compound, symmetry, system, functional, result
LuHfC2, R-3m, -, G0W0 from r²SCAN, τe at 2 eV (G₀W₀) 9.1 fs; electron IMFP at 2 eV (G0W0) 8.5 nm; electron IMFP at 5 eV (G0W0) 2.5 nm; G0W0 hole lifetime at 2 eV 2.6 fs; inelastic scattering length of holes at 2 eV in the G0W0 approximation 0.7 nm
V3P2S, "P63/mmc, No. 194", start: r²SCAN, G0W0 from r²SCAN, τe at 2 eV (G₀W₀) 4.7 fs; electron IMFP at 2 eV (G0W0) 0.9 nm; G0W0 hole lifetime at 2 eV 5.0 fs; inelastic scattering length of holes at 2 eV in the G0W0 approximation 2.0 nm; electron IMFP at 5 eV (G0W0) 0.5 nm
Hf2BN, "Cmcm, No. 63", -, G0W0 from r²SCAN, τe at 2 eV (G₀W₀) 6.8 fs; electron IMFP at 2 eV (G0W0) 4.4 nm; electron IMFP at 5 eV (G0W0) 0.9 nm; G0W0 hole lifetime at 2 eV 9.5 fs; inelastic scattering length of holes at 2 eV in the G0W0 approximation 3.3 nm
SrTaS3, "Pnma, No. 62", start: r²SCAN, G0W0 from r²SCAN, τe at 2 eV (G₀W₀) 1.6 fs; electron IMFP at 2 eV (G0W0) 0.2 nm; G0W0 hole lifetime at 2 eV 6.0 fs; inelastic scattering length of holes at 2 eV in the G0W0 approximation 1.5 nm; electron IMFP at 5 eV (G0W0) 0.6 nm